First-principles data

## LiCa8Mn15Sb16 (No. 8)
r²SCAN+rVV10 results
V/N: 26 A^3/atom

## Pd7Cd4Ga6 (No. 229)
r²SCAN results
V/N: 17 A^3/atom

## Hf3S (Cmcm)
r²SCAN results
V/N: 19 A^3/atom

## Sm3Pt8Ge3 (No. 12)
r²SCAN results
V/N: 19 A^3/atom

## TaCuGe24Si32P6 (No. 1)
r²SCAN results
V/N: 21 A^3/atom

## VAl2 (No. 141)
r²SCAN results
V/N: 14 A^3/atom

## Ti8Si (No. 12), no spin
r²SCAN results
V/N: 16 A^3/atom

## CdIn2GeN4 (No. 31)
r²SCAN+rVV10 results
V/N: 14 A^3/atom